{"compound": "CaMn2As2", "space_group": "P-3m1", "method": "r2SCAN", "largest spin moment within a sphere [μB]": 4.05}
{"compound": "BiMn2I8", "space_group": "C2/m", "method": "r²SCAN+U+rVV10", "largest spin moment within a sphere [μB]": 4.46}
{"compound": "VCoGa", "space_group": "P63/mmc", "method": "r2SCAN", "largest spin moment within a sphere [μB]": 0.62}
{"compound": "BaAgF6", "space_group": "P-1", "method": "r2SCAN", "largest spin moment within a sphere [μB]": 0.38}
{"compound": "Zr3TeBr7", "space_group": "P3m1", "method": "r²SCAN+rVV10", "largest spin moment within a sphere [μB]": 0.54}
{"compound": "Ba3Fe2O5Br2", "space_group": "I213", "method": "r²SCAN+U", "largest spin moment within a sphere [μB]": 3.66, "best other order less best altermagnet [meV per magnetic atom]": -68}
{"compound": "Ca5Co2N6", "space_group": "C2/c", "method": "r2SCAN", "largest spin moment within a sphere [μB]": 2.19, "best other order less best altermagnet [meV per magnetic atom]": -170}
{"compound": "CoCrWO6", "space_group": "P42nm", "method": "r²SCAN+U", "largest spin moment within a sphere [μB]": 2.36, "mean spin splitting in the top 1 eV of filled states [eV]": 0.081, "mean spin splitting in the bottom 1 eV of empty states [eV]": 0.053, "best other order less best altermagnet [meV per magnetic atom]": -5.8}
{"compound": "GdVO3", "space_group": "Pc", "method": "r²SCAN+U", "largest spin moment within a sphere [μB]": 6.86}
{"compound": "Ba3ZrV2O9", "space_group": "C2", "method": "r²SCAN+U", "largest spin moment within a sphere [μB]": 0.75, "best other order less best altermagnet [meV per magnetic atom]": -17}
{"compound": "Na3SnCl6", "space_group": "R3", "method": "r²SCAN+rVV10", "largest spin moment within a sphere [μB]": 0.26}
{"compound": "NaFe(SO4)F·2H2O", "space_group": "P21/m", "method": "r²SCAN+U", "largest spin moment within a sphere [μB]": 3.44, "mean spin splitting in the top 1 eV of filled states [eV]": 0.001, "mean spin splitting in the bottom 1 eV of empty states [eV]": 0.004, "best other order less best altermagnet [meV per magnetic atom]": 0.0}